Interstitial F neighboring substitutional Si on the Hf site in m-hafnia was studied in PBE0 (remark: Si_Hf–F_i(+2) can rearrange into a lower defect; Si_Hf–F_i can rearrange into a lower defect; the host may rearrange around Si_Hf–F_i(+2); F_i(+1) can rearrange into a lower defect; F_i can rearrange into a lower defect), where its binding energy of the complex for (Si_Hf–F_i)^{+2} formed from Si_Hf^{+1} + F_i^{+1} (energy released on pairing) equals 0.32 eV. Within r2SCAN meta-GGA, a vacancy of Ge next to interstitial F in zinc-blende SiGe (F-43m) (an ordered alloy) (remark: v_Ge–F_i(+1) can rearrange into a lower defect; v_Ge–F_i can rearrange into a lower defect; v_Ge(0) can rearrange into a lower defect; F_i(+1) can rearrange into a lower defect; F_i can rearrange into a lower defect) is found to have a binding energy of the complex for (V_Ge–F_i)^{+1} formed from V_Ge^{0} + F_i^{+1} (energy released on pairing) of 2.32 eV. An In-vacancy complex in silicon was studied in HSE06 hybrid DFT, where its binding energy of the complex for Fermi energy at the valence band edge (energy released on pairing) equals 2.53 eV, its binding energy of the complex for Fermi energy at mid-gap (energy released on pairing) equals 1.98 eV and its binding energy of the complex for neutral defects (energy released on pairing) equals 2.42 eV. Within HSE06 hybrid DFT, Nb on Zr's site next to interstitial H in monoclinic ZrO2 (P21/c) is found to have a binding energy of the complex for Fermi level at the host's own trapped hole's level (energy released on pairing) of -0.11 eV, a binding energy of the complex for Fermi energy at mid-gap (energy released on pairing) of -0.11 eV, a binding energy of the complex for Fermi energy at the conduction band edge (energy released on pairing) of -0.07 eV and a binding energy of the complex for neutral defects (energy released on pairing) of 1.47 eV. Within HSE06 hybrid DFT, substitutional Si on the Sc site neighboring substitutional Mg on the Sc site in cubic scandia is found to have a binding energy of the complex for (Mg_Sc–Si_Sc)^{+1} formed from Mg_Sc^{0} + Si_Sc^{+1} (energy released on pairing) of 0.61 eV, a binding energy of the complex for (Mg_Sc–Si_Sc)^{0} formed from Mg_Sc^{-1} + Si_Sc^{+1} (energy released on pairing) of 0.27 eV and a binding energy of the complex for (Mg_Sc–Si_Sc)^{-2} formed from Mg_Sc^{-1} + Si_Sc^{-1} (energy released on pairing) of -0.07 eV. Substitutional Mg on the Ga site neighboring substitutional Ca on the Ga site in gallium nitride was studied in HSE06 hybrid DFT (remark: the host may rearrange around Ca_Ga–Mg_Ga(+1)), where its binding energy of the complex for (Ca_Ga–Mg_Ga)^{+1} formed from Ca_Ga^{+1} + Mg_Ga^{0} (energy released on pairing) equals 0.74 eV. Within PBE0, substitutional Sr on the Hf site neighboring substitutional Ga on the Hf site in HZO (Pc) (an ordered alloy) (remark: the host may rearrange around Ga_Hf–Sr_Hf(-1)) is found to have a binding energy of the complex for (Ga_Hf–Sr_Hf)^{-1} formed from Ga_Hf^{-1} + Sr_Hf^{0} (energy released on pairing) of 1.32 eV. F on C's site next to a vacancy of C in 4H-SiC (P63mc) was studied in HSE06 hybrid DFT, where its binding energy of the complex for (F_C–V_C)^{+3} formed from F_C^{+1} + V_C^{+2} (energy released on pairing) equals 0.41 eV, its binding energy of the complex for (F_C–V_C)^{+2} formed from F_C^{+1} + V_C^{+1} (energy released on pairing) equals 1.11 eV, its binding energy of the complex for (F_C–V_C)^{+1} formed from F_C^{+1} + V_C^{0} (energy released on pairing) equals 1.62 eV, its binding energy of the complex for (F_C–V_C)^{0} formed from F_C^{+1} + V_C^{-1} (energy released on pairing) equals 2.20 eV and its binding energy of the complex for (F_C–V_C)^{-1} formed from F_C^{+1} + V_C^{-2} (energy released on pairing) equals 2.74 eV. Within HSE06 hybrid DFT, an O interstitial neighboring substitutional In on the Ga site in monoclinic gallium(III) oxide is found to have a binding energy of the complex for Fermi energy at mid-gap (energy released on pairing) of -0.10 eV, a binding energy of the complex for Fermi energy at the conduction band edge (energy released on pairing) of 0.34 eV and a binding energy of the complex for neutral defects (energy released on pairing) of -0.10 eV. Within HSE06 hybrid DFT, Mg on Ti's site next to Mg on Ti's site in anatase TiO2 (I41/amd) (remark: the host may rearrange around Mg_Ti–Mg_Ti(0)) is found to have a binding energy of the complex for neutral defects (energy released on pairing) of 0.93 eV. Substitutional C on the O site neighboring substitutional C on the Al site in α-aluminum oxide (R-3c) was studied in r2SCAN meta-GGA (remark: C_Al–C_O(+5) may not be converged; the host may rearrange around C_Al–C_O(+5); C_O(+4) may not be converged; a level of C_Al–C_O may be missing), where its binding energy of the complex for (C_Al–C_O)^{+5} formed from C_Al^{+1} + C_O^{+4} (energy released on pairing) equals 2.73 eV. Within HSE06 hybrid DFT, C on B's site next to C on B's site in BN (F-43m) is found to have a binding energy of the complex for (C_B–C_B)^{+2} formed from C_B^{+1} + C_B^{+1} (energy released on pairing) of -0.81 eV, a binding energy of the complex for (C_B–C_B)^{+1} formed from C_B^{0} + C_B^{+1} (energy released on pairing) of 0.53 eV and a binding energy of the complex for (C_B–C_B)^{0} formed from C_B^{-1} + C_B^{+1} (energy released on pairing) of 1.53 eV.